Simulation summary

When the association complex formed by WH$_2$Cl$_3$ and SiH$_4$ in the gas phase before they exchange ligands to yield WH$_3$Cl$_2$ and SiH$_3$Cl (multiplicity = 2) is calculated with ωB97X-D3(BJ), the W–Si bond length (additional bond between the reactants) is 3.00 angstrom, the Mayer bond order of the extra tungsten–silicon bond connecting the two reactant fragments is 0.26, the Hirshfeld fragment charge (first reactant) is -0.10 e and the integrated spin density on the atoms of reactant 1 is 0.95.